Calculated properties

Calculations on polar orthorhombic (Pca21) Hf0.5Zr0.5O2 with Al on 12.5% of the cation sites and W on 6.25% of the cation sites (stress-free, one quasi-random Hf13Zr13Al4W2O64 cell) with DFT (PBEsol) (remark: not checked against measurements; uncertain, as one strain is very soft) yield a Hill bulk modulus of 142 GPa and a Hill shear modulus of 74 GPa. Calculations on polar orthorhombic (Pca21) HfO2 with Ba on 6.25% of the cation sites and compensating vacancies on 3.12% of the O sites (stress-free, one quasi-random Hf30Ba2O62 cell) with DFT-LDA (remark: not checked against measurements) yield a Hill bulk modulus of 201 GPa and a Hill shear modulus of 103 GPa. Calculations on germanium-doped tetragonal ZrO2 (P42/nmc) at 12.5% cation substitution, dopants stacked in consecutive adjacent cation planes normal to the polar structure's b axis (relaxed lattice, Zr28Ge4O64 simulation cell) with r2SCAN+rVV10 (remark: not checked against measurements) yield a Hill bulk modulus of 204 GPa and a Hill shear modulus of 76 GPa. With r2SCAN+rVV10, we obtain for Cr-doped tetragonal (P42/nmc) HfO2 with Cr on 18.8% of cation sites and compensating vacancies on 4.69% of O sites (zero pressure, one Hf26Cr6O61 SQS) (remark: not checked against measurements; the tetragonal cell is distorted, and is tetragonal only on average) a Hill bulk modulus of 196 GPa and a Hill shear modulus of 82 GPa. With DFT-LDA, we obtain for La,Gd-codoped polar orthorhombic (Pca2_1) ZrO2 with La on 3.12% and Gd on 3.12% of the cation sites and compensating vacancies on 1.56% of the O sites (zero pressure, one Zr30LaGdO63 SQS) (remark: not checked against measurements) a Hill bulk modulus of 210 GPa and a Hill shear modulus of 100 GPa. Calculations on polar orthorhombic (Pca21) ZrO2 with Al on 3.12% of the cation sites and Ta on 3.12% of the cation sites (stress-free, one quasi-random Zr30AlTaO64 cell) with DFT (PBEsol) (remark: not checked against measurements) yield a Hill bulk modulus of 200 GPa and a Hill shear modulus of 100 GPa. With r2SCAN+rVV10, we obtain for La,Al-codoped polar orthorhombic (Pca2_1) ZrO2 with La on 3.12% and Al on 3.12% of the cation sites and compensating vacancies on 1.56% of the O sites (zero pressure, one Zr30LaAlO63 SQS) (remark: not checked against measurements) a Hill bulk modulus of 188 GPa and a Hill shear modulus of 101 GPa. Calculations on La-doped tetragonal (P42/nmc) HfO2 with La on 12.5% of cation sites and compensating vacancies on 3.12% of O sites (zero pressure, one Hf28La4O62 SQS) with r2SCAN+rVV10 (remark: not checked against measurements; the tetragonal cell is distorted, and is tetragonal only on average; nearer to cubic than to tetragonal) yield a Hill bulk modulus of 178 GPa and a Hill shear modulus of 61 GPa. With DFT (PBEsol), we obtain for Hf0.5Zr0.5O2 (polar orthorhombic Pca2₁) doped with Fe on 18.8% of the cation sublattice and charge-balanced by vacancies on 4.69% of O sites (zero pressure, one Hf13Zr13Fe6O61 SQS) (remark: not checked against measurements; the gap is narrow, which makes responses unsure; an electronic state is unsure) a Hill bulk modulus of 184 GPa and a Hill shear modulus of 80 GPa. Calculations on Y,Ge-codoped polar orthorhombic (Pca2_1) ZrO2 with Y on 12.5% and Ge on 6.25% of the cation sites and compensating vacancies on 3.12% of the O sites (zero pressure, one Zr26Y4Ge2O62 SQS) with HSE06 hybrid DFT (remark: not checked against measurements; the polar phase is strongly distorted) yield a Hill bulk modulus of 182 GPa and a Hill shear modulus of 82 GPa. With r2SCAN+rVV10, we obtain for polar orthorhombic (Pca21) HfO2 with Y on 12.5% of the cation sites and Nb on 12.5% of the cation sites (stress-free, one quasi-random Hf24Y4Nb4O64 cell) (remark: not checked against measurements) a Hill bulk modulus of 205 GPa and a Hill shear modulus of 109 GPa. With r2SCAN+rVV10, we obtain for tetragonal (P42/nmc) ZrO2 with Mg on 9.38% of the cation sites and compensating vacancies on 4.69% of the O sites (stress-free, one quasi-random Zr29Mg3O61 cell) (remark: not checked against measurements) a Hill bulk modulus of 185 GPa and a Hill shear modulus of 67 GPa. With r2SCAN+rVV10, we obtain for polar orthorhombic HfO2 (space group 29) with a cation-site Sn fraction of 25% (zero pressure, one Hf24Sn8O64 SQS) (remark: not checked against measurements) a Hill bulk modulus of 125 GPa and a Hill shear modulus of 99 GPa. Calculations on polar orthorhombic (Pca21) HfO2 with Y on 12.5% of the cation sites and compensating vacancies on 3.12% of the O sites (stress-free, one quasi-random Hf28Y4O62 cell) with r2SCAN+rVV10 (remark: not checked against measurements) yield a Hill bulk modulus of 212 GPa and a Hill shear modulus of 93 GPa. Calculations on HfO2 (polar orthorhombic Pca2₁) doped with Er on 6.25% of the cation sublattice and charge-balanced by vacancies on 1.56% of O sites (zero pressure, one Hf30Er2O63 SQS) with r2SCAN+rVV10 (remark: not checked against measurements) yield a Hill bulk modulus of 221 GPa and a Hill shear modulus of 111 GPa. With r2SCAN+rVV10, we obtain for monoclinic (P21/c) HfO2 with Ge on 18.8% of the cation sites (stress-free, one quasi-random Hf26Ge6O64 cell) (remark: not checked against measurements; the monoclinic phase is strongly distorted) a Hill bulk modulus of 198 GPa and a Hill shear modulus of 85 GPa.